First-principles data

rev-vdW-DF2 run on bare Nb(110), ordered monolayer of the thiol C4H10S (R-SH → RS* + ½ H2, R = butyl) (remark: this kind of calculation missed its lab check) finished: surface coverage that minimizes the energy per molecule (out of 3.72, 4.34 and 5.21) = 3.72 molecules/nm²
BEEF-vdW on rev-vdW-DF2 geometries run on clean α-Al₂O₃(11̄02) surface, ordered monolayer of the thiol C10H5F17S (R-SH → RS* + H*, R = 1H,1H,2H,2H-perfluorodecyl, H* on a surface anion) (remark: this kind of calculation missed its lab check) finished: surface coverage that minimizes the energy per molecule (out of 2.05, 2.74 and 3.08) = 2.74 molecules/nm²
optB88-vdW on rev-vdW-DF2 geometries run on bare rutile GeO2(110), ordered monolayer of the amine C12H27N (R-NH2 → RNH2*, R = dodecyl) (remark: this kind of calculation missed its lab check; sensitive to the slab's thickness; at one density or more, not every molecule is bonded to the surface) finished: surface coverage that minimizes the energy per molecule (out of 2.8, 3.74 and 4.2) = 2.80 molecules/nm²
optB88-vdW on rev-vdW-DF2 geometries run on bare Pt(111) substrate, ordered monolayer of the carboxylic acid C9H18O2 (R-COOH → RCOO* + ½ H2, R = octyl) (remark: this kind of calculation missed its lab check) finished: surface coverage that minimizes the energy per molecule (out of 3.75, 4.28 and 5) = 5.00 molecules/nm²
BEEF-vdW on rev-vdW-DF2 geometries run on clean NiAl(110) surface, ordered monolayer of the phosphonic acid C2H7O3P (R-PO(OH)2 → RPO3H* + ½ H2, R = ethyl) (remark: this kind of calculation missed its lab check) finished: most favorable packing density by energy per molecule (3.46 or 4.33) = 4.33 molecules/nm²
r2SCAN+rVV10 on rev-vdW-DF2 geometries run on bare Cu(100) substrate, ordered monolayer of the carboxylic acid C13H23F3O2 (R-COOH → RCOO* + ½ H2, R = 12,12,12-trifluorododecyl) (remark: this kind of calculation missed its lab check) finished: surface coverage that minimizes the energy per molecule (out of 3.16, 3.94 and 4.51) = 3.94 molecules/nm²
rev-vdW-DF2 run on clean GaN(101̄0) surface, ordered monolayer of the thiol C12H23F3S (R-SH → RS* + H*, R = 12,12,12-trifluorododecyl, H* on a surface anion) (remark: this kind of calculation missed its lab check) finished: surface coverage that minimizes the energy per molecule (out of 2.43, 3.04 and 4.06) = 3.04 molecules/nm²
r2SCAN+rVV10 on rev-vdW-DF2 geometries run on bare Re(0001) substrate, ordered monolayer of the carboxylic acid C13H26O2 (R-COOH → RCOO* + ½ H2, R = dodecyl) (remark: this kind of calculation missed its lab check) finished: surface coverage that minimizes the energy per molecule (out of 3.81, 4.36 and 5.08) = 3.81 molecules/nm²
BEEF-vdW on rev-vdW-DF2 geometries run on 4H-SiC(0001) surface with 1 ML OH (one per outermost Si atom), ordered monolayer of the aminosilane C15H35NSi (O-H* + R-SiMe2(NMe2) → O-SiMe2R* + HNMe2, R = undecyl) (remark: this kind of calculation missed its lab check; on the hexagonally stacked one of this polytype's two terraces; at one density or more, the reference surface relaxed to a lower form) finished: surface coverage that minimizes the energy per molecule (out of 2.04, 2.44 and 3.05) = 2.04 molecules/nm²
r2SCAN+rVV10 on rev-vdW-DF2 geometries run on bare Ta(110) substrate, ordered monolayer of the phosphonic acid C12H27O3P (R-PO(OH)2 → RPO3H* + ½ H2, R = dodecyl) (remark: this kind of calculation missed its lab check) finished: surface coverage that minimizes the energy per molecule (out of 3.72, 4.35 and 5.21) = 3.72 molecules/nm²
rev-vdW-DF2 run on bare tetragonal SrTiO3(001), SrO-ended, ordered monolayer of the thiol C6H6S (R-SH → RS* + H*, R = phenyl, H* on a surface anion) (remark: this kind of calculation missed its lab check; at one density or more, protons moved, so the layer isn't quite the equation's product) finished: surface coverage that minimizes the energy per molecule (out of 2.2, 3.3 and 4.95) = 2.20 molecules/nm²
BEEF-vdW on rev-vdW-DF2 geometries run on Si(111), with one OH on each top Si atom, ordered monolayer of the aminosilane C8H21NSi (O-H* + R-SiMe2(NMe2) → O-SiMe2R* + HNMe2, R = butyl) (remark: this kind of calculation missed its lab check) finished: surface coverage that minimizes the energy per molecule (out of 2.23, 2.61 and 3.13) = 2.23 molecules/nm²
BEEF-vdW on rev-vdW-DF2 geometries run on bare W(110) substrate, ordered monolayer of the carboxylic acid C7HF5O2 (R-COOH → RCOO* + ½ H2, R = pentafluorophenyl) (remark: this kind of calculation missed its lab check; at one density or more, a carboxylate has bent over, and binds through its carbon too) finished: surface coverage that minimizes the energy per molecule (out of 2.83, 3.54 and 4.04) = 4.04 molecules/nm²
r2SCAN+rVV10 on rev-vdW-DF2 geometries run on bare WC(0001), ending in W, ordered monolayer of the phosphonic acid C18H39O3P (R-PO(OH)2 → RPO3H* + ½ H2, R = octadecyl) (remark: this kind of calculation missed its lab check) finished: surface coverage that minimizes the energy per molecule (out of 3.42, 3.9 and 4.55) = 4.55 molecules/nm²
rev-vdW-DF2 run on bare rutile SnO₂(110), ordered monolayer of the phosphonic acid C11H25O3P (R-PO(OH)2 → RPO3H* + H*, R = undecyl, H* on a surface anion) (remark: this kind of calculation missed its lab check; sensitive to the slab's thickness; at one density or more, not every molecule is bonded to the surface; at one density or more, a proton has passed between the heads, so the equation gives their average form; at one density or more, protons moved, so the layer isn't quite the equation's product) finished: surface coverage that minimizes the energy per molecule (out of 2.33, 3.11 and 4.66) = 2.33 molecules/nm²
rev-vdW-DF2 run on bare ZrN(100), ordered monolayer of the carboxylic acid C13H26O2 (R-COOH → RCOO* + ½ H2, R = dodecyl) (remark: this kind of calculation missed its lab check) finished: surface coverage that minimizes the energy per molecule (out of 3.18, 3.82 and 4.77) = 3.82 molecules/nm²
optB88-vdW on rev-vdW-DF2 geometries run on bare Au(111) substrate, ordered monolayer of the carboxylic acid C7H6O2 (R-COOH → RCOO* + ½ H2, R = phenyl) (remark: this kind of calculation missed its lab check; without the herringbone reconstruction) finished: surface coverage that minimizes the energy per molecule (out of 3.43, 3.92 and 4.58) = 4.58 molecules/nm²
optB88-vdW on rev-vdW-DF2 geometries run on bare wurtzite ZnO(10-10), ordered monolayer of the thiol C11H22S (R-SH → RS* + H*, R = undec-10-enyl, H* on a surface anion) (remark: this kind of calculation missed its lab check) finished: surface coverage that minimizes the energy per molecule (out of 2.98, 3.98 and 4.47) = 2.98 molecules/nm²
r2SCAN+rVV10 on rev-vdW-DF2 geometries run on bare Al(111) substrate, ordered monolayer of the carboxylic acid C5H10O2 (R-COOH → RCOO* + ½ H2, R = butyl) (remark: this kind of calculation missed its lab check) finished: surface coverage that minimizes the energy per molecule (out of 3.63, 4.15 and 4.84) = 3.63 molecules/nm²
optB88-vdW on rev-vdW-DF2 geometries run on bare Rh(111) substrate, ordered monolayer of the alcohol C4H10O (R-OH → RO* + ½ H2, R = butyl) (remark: this kind of calculation missed its lab check) finished: surface coverage that minimizes the energy per molecule (out of 4.02, 4.6 and 5.36) = 4.02 molecules/nm²
r2SCAN+rVV10 on rev-vdW-DF2 geometries run on bare Ag(111) substrate, ordered monolayer of the alkyne C6H10 (R-C≡CH → RCC* + ½ H2, R = butyl) (remark: this kind of calculation missed its lab check) finished: surface coverage that minimizes the energy per molecule (out of 3.97, 4.63 and 5.56) = 3.97 molecules/nm²
r2SCAN+rVV10 on rev-vdW-DF2 geometries run on uncovered (0001) surface of the hexagonal phase of La₂O₃, ordered monolayer of the carboxylic acid C9H18O2 (R-COOH → RCOO* + H*, R = octyl, H* on a surface anion) (remark: this kind of calculation missed its lab check; at one density or more, includes a rearrangement of the surface) finished: surface coverage that minimizes the energy per molecule (out of 2.99, 3.74 and 4.99) = 3.74 molecules/nm²
r2SCAN+rVV10 on rev-vdW-DF2 geometries run on bare Ru(0001) substrate, ordered monolayer of the carboxylic acid C12H22O2 (R-COOH → RCOO* + ½ H2, R = undec-10-enyl) (remark: this kind of calculation missed its lab check) finished: surface coverage that minimizes the energy per molecule (out of 3.97, 4.54 and 5.29) = 4.54 molecules/nm²
optB88-vdW on rev-vdW-DF2 geometries run on clean RuAl(110) surface, ordered monolayer of the thiol C11H22S (R-SH → RS* + ½ H2, R = undec-10-enyl) (remark: this kind of calculation missed its lab check; r2SCAN+rVV10's magnetism here may be an artefact) finished: surface coverage that minimizes the energy per molecule (out of 3.19, 3.99 and 5.32) = 3.99 molecules/nm²
BEEF-vdW on rev-vdW-DF2 geometries run on bare TiC(100), ordered monolayer of the thiol C12H26S (R-SH → RS* + ½ H2, R = dodecyl) (remark: this kind of calculation missed its lab check) finished: surface coverage that minimizes the energy per molecule (out of 3.57, 4.29 and 5.36) = 3.57 molecules/nm²
BEEF-vdW on rev-vdW-DF2 geometries run on bare AlN(10-10), ordered monolayer of the phosphonic acid C12H11O3P (R-PO(OH)2 → RPO3H* + H*, R = biphenyl-4-yl, H* on a surface anion) (remark: this kind of calculation missed its lab check; at one density or more, protons moved, so the layer isn't quite the equation's product; at one density or more, the molecules pull a cation off the surface, and may etch it) finished: surface coverage that minimizes the energy per molecule (out of 2.59, 3.24 and 4.32) = 3.24 molecules/nm²
rev-vdW-DF2 run on bare W₂N(001) crystallizing in the tetragonal β-Mo₂N type, ordered monolayer of the thiol C12H26S (R-SH → RS* + ½ H2, R = dodecyl) (remark: this kind of calculation missed its lab check) finished: most favorable packing density by energy per molecule (3.64 or 5.46) = 3.64 molecules/nm²
r2SCAN+rVV10 on rev-vdW-DF2 geometries run on clean MgO(100) surface, ordered monolayer of the thiol C10H5F17S (R-SH → RS* + H*, R = 1H,1H,2H,2H-perfluorodecyl, H* on a surface anion) (remark: this kind of calculation missed its lab check; at one density or more, protons moved, so the layer isn't quite the equation's product) finished: surface coverage that minimizes the energy per molecule (out of 2.84, 3.25 and 3.79) = 3.79 molecules/nm²
rev-vdW-DF2 run on bare rutile TiO2(110), ordered monolayer of the alcohol C4H10O (R-OH → RO* + H*, R = butyl, H* on a surface anion) (remark: this kind of calculation missed its lab check; sensitive to the slab's thickness; at one density or more, not every molecule is bonded to the surface; at one density or more, protons moved, so the layer isn't quite the equation's product) finished: surface coverage that minimizes the energy per molecule (out of 2.61, 3.49 and 5.23) = 3.49 molecules/nm²